{"compound": "Ba11RaTe4O24", "space_group": "I41/a", "system": "temperature: 300", "method": "Boltzmann equation in r2SCAN+rVV10", "Tr(κL)/3 at 300 K from DFT (r2SCAN) and the Boltzmann transport equation [W/mK]": 0.75, "lattice thermal conductivity along the least conductive direction at 300 K (BTE, r2SCAN) [W/mK]": 0.63, "ratio of κL in the most conductive direction to that in the least conductive at 300 K (Boltzmann transport, r²SCAN)": 1.27, "mean relative phonon linewidth at 300 K (dispersion-corrected r2SCAN) [%]": 4.6, "coherence fraction κC/(κP + κC) at 300 K in vdW-corrected r2SCAN [%]": 55}
{"compound": "Na3BiSb2Se6", "space_group": "P-1", "method": "r²SCAN", "theoretical density [g/cm3]": 5.10, "ΔE vs. competing phases [meV/atom]": 19, "crystal binding energy relative to isolated atoms [eV atom⁻¹]": 2.92}
{"compound": "Po3Se4", "space_group": "C2/c", "method": "r2SCAN+rVV10", "ωp,b [eV]": 3.39, "unscreened plasma frequency along c [eV]": 4.72, "largest plasma energy ħω_p along any direction [eV]": 4.79}
{"compound": "Be2PH", "space_group": "R-3m", "method": "r²SCAN", "incompressibility [GPa]": 82}
{"compound": "V3SiC", "space_group": "Cmcm", "system": "spin-orbit: if heavy", "method": "r2SCAN with the coupling to phonons", "γ (r2SCAN, with SOC correction if any) [mJ/(mol K²)]": 9.49}
{"compound": "Ga2ZnSiN4", "space_group": "I-42m", "method": "r²SCAN", "net magnetic moment μ [Bohr magnetons per atom]": 0.00}
{"compound": "(112)-oriented ordered Hf0.5Zr0.5CoSb surface", "space_group": "P-4m2", "system": "without spin polarization", "method": "r²SCAN", "valence band maximum below the vacuum level [eV]": 4.05}
{"compound": "Sn3Co4LaSb9", "space_group": "R3", "method": "HSE", "calculated electronic band gap [eV]": 0.43}
{"compound": "Al2Hg9Ge4F24", "space_group": "P-3", "method": "r2SCAN+D4", "b* (yellowness/blueness)": 4, "smallest principal value of ħω_p [eV]": 0.01, "second-highest principal plasma energy divided by the highest": 1, "flat-surface solar absorptance [%]": 37, "−ε1/ε2 at 633 nm": 5.02, "reflectance at 633 nm [%]": 63}
{"compound": "(10-1)-oriented Nb3TiTe3I5 surface", "space_group": "Cm", "method": "r2SCAN+rVV10", "surface energy γ [J m-2]": 0.43}
{"compound": "VO", "space_group": "Pmmn", "system": "temperature: 300, mass of: O, mass: 32.0", "method": "Boltzmann equation in r2SCAN+U, with O's mass set to 32", "remark": "without scattering by spins", "κ_lat,b(300 K) from r²SCAN+U BTE calculations with the mass of one atomic species changed [W/mK]": 62.87, "lattice thermal conductivity along the c axis at 300 K (BTE, r2SCAN+U, one element's mass altered) [W/mK]": 57.31}
{"compound": "PtMg2Si", "space_group": "P63/mmc", "method": "HSE06+D3", "net magnetic moment μ [Bohr magnetons per atom]": 0.00}
{"compound": "MoKO3", "space_group": "Pm-3m", "method": "r2SCAN+rVV10", "theoretical density [g/cm3]": 5.09, "ΔE vs. competing phases [meV/atom]": -33, "crystal binding energy relative to isolated atoms [eV atom⁻¹]": 5.39, "electronic density of states at the Fermi level N(EF) [per eV per atom]": 0.21}
{"compound": "CdSi7P2", "space_group": "I-4m2", "method": "r²SCAN", "ΔHf [eV atom⁻¹]": -0.06}
{"compound": "Sn2GeO6", "space_group": "P42/mnm", "system": "temperature: 300", "method": "r²SCAN", "r2SCAN BTE lattice thermal conductivity along c at 300 K [W/mK]": 31.86}
{"compound": "PdNa2H4", "space_group": "Cmce", "method": "r2SCAN+rVV10", "incompressibility [GPa]": 33}